DFT results

## bixbyite In2O3, F substitutional on O next to a C substitutional on O, charge 0, spin 1/2, about C1 symmetry, nucleus: F with 2 In at 2.16 to 2.19 Å, part of the defect, 3.0 Å from the atom with the most spin
r2SCAN on HSE06 geometries results
remark: this charge is never the stable one; in a test radical the isotropic part was over 25% off the all-electron value
isotropic ¹⁹F hyperfine coupling a: 5.03 MHz
axial ¹⁹F hyperfine coupling b (A∥ = a + 2b): 10.0 MHz

## cassiterite (SnO2), Ga substitutional on Sn next to a F substitutional on O, charge +1, spin 1/2, about Cs symmetry, nucleus: F with 2 Sn at 2.14 to 2.15 Å and 1 Ga at 2.36 Å, part of the defect, 3.17 Å from the atom with the most spin
DFT-HSE06 results
remark: in a test radical the isotropic part was over 25% off the all-electron value
isotropic ¹⁹F hyperfine coupling a: -4.06 MHz
axial ¹⁹F hyperfine coupling b (A∥ = a + 2b): 1.28 MHz

## MgO (Fm-3m), F on O's site next to a vacancy of Mg, charge +1, spin 1, about Cs symmetry, nucleus: F with 5 Mg at 2.08 to 2.20 Å, part of the defect, 4.32 Å from the atom with the most spin
DFT-HSE06 results
remark: HSE06, which gave the structure, may spread the hole too far; in a test radical the isotropic part was over 25% off the all-electron value
isotropic ¹⁹F hyperfine coupling a: -3.97 MHz
axial ¹⁹F hyperfine coupling b (A∥ = a + 2b): 1.74 MHz

## o-HfO2 (No. 29), Ti substitutional on Hf next to a F substitutional on O, charge 0, spin 1/2, on the O site with 3 Hf at a mean 2.10 Å, about C1 symmetry, nucleus: F with 1 Ti at 2.15 Å and 2 Hf at 2.26 to 2.27 Å, part of the defect, 2.15 Å from the atom with the most spin
PBEsol on HSE06 geometries results
remark: the electron may be partly the host's own; in a test radical the isotropic part was over 25% off the all-electron value
isotropic ¹⁹F hyperfine coupling a: -7.17 MHz
axial ¹⁹F hyperfine coupling b (A∥ = a + 2b): 11.8 MHz

## 4H-SiC, F interstitial next to a P substitutional on Si, 4H polytype, charge +1, spin 1/2, on the quasi-cubic site of Si, about C1 symmetry, nucleus: F with 1 Si at 1.64 Å, part of the defect, 2.02 Å from the atom with the most spin
PBEsol on HSE06 geometries results
remark: this charge is never the stable one; in a test radical the isotropic part was over 25% off the all-electron value
isotropic ¹⁹F hyperfine coupling a: 645 MHz
axial ¹⁹F hyperfine coupling b (A∥ = a + 2b): 154 MHz